| formula | case | functional | remark | surface-normal KE of Zn (t = 83.82 fs) [eV] | surface-normal KE of Zn (t = 104.82 fs) [eV] | surface-normal KE of Zn (t = 128.82 fs) [eV] |
|---|---|---|---|---|---|---|
| adsorbate-free amorphous InGaZnO₄ | recoil ejection of Zn from the surface, single recoil event of 11.84 eV, Zn knocked outward at 0° to the surface normal, starting 1.55 Å below the highest atom, 3 Zn-O bonds to the substrate, 1.16 nm² supercell at 0 K | r2SCAN molecular dynamics | a learned potential made the glass | 2.28 | 1.82 | 1.54 |